DFT results

Q: What does PBEsol+DMFT give for MnGaO3 (space group P63/mmc)?
A: The largest long-lived d-shell local moment in the paramagnetic state is 3.941 μB and the largest equal-time local magnetic moment of any d shell is 4.010 μB.

Task: estimate the PBEsol result for trigonal BeCdPb2Te4 (space group P3m1) (remark: without LO-TO splitting).
Answer: highest Γ-point phonon frequency 396 cm-1

Q: What does PBEsol give for monoclinic Sn3HfO8 (space group P2) (pressure: 6 GPa)?
A: The volume is 11.6 Å^3/atom.

Task: estimate the r2SCAN result for tetragonal HgCd3S3Se (space group P4/mmm).
Answer: ΔE_f -0.52 eV per atom

Q: What does N12 give for orthorhombic CoV11 (space group Immm) (remark: doubtful: the average over energy may be far from the value at the Fermi level itself, and can even change the other way)?
A: The electronic density of states near the Fermi level (within about 0.4 eV) is 1.361 states/eV per atom.

Task: estimate the r2SCAN result for orthorhombic Cr2OTeCl2 (space group Pmmn) (pressure: 1 GPa).
Answer: electronic density of states near the Fermi level (within about 0.4 eV) 0.386 states/eV per atom, electron spin polarization in an energy window around E_F 89.03 % and maximum spin magnetic moment on a single atom 3.176 μB

Task: estimate the r2SCAN-L result for Ba3Fe2PbO9 (space group P-3m1).
Answer: electronic density of states near the Fermi level (within about 0.4 eV) 0.176 states/eV per atom, electron spin polarization in an energy window around E_F 15.64 % and maximum spin magnetic moment on a single atom 3.186 μB

Q: What does HSE06 give for tetragonal UNa2F8 (space group I4/mmm) (ε_biax = +3.6% in the (001) plane)?
A: The strain along the (001) plane normal is -1.409 %.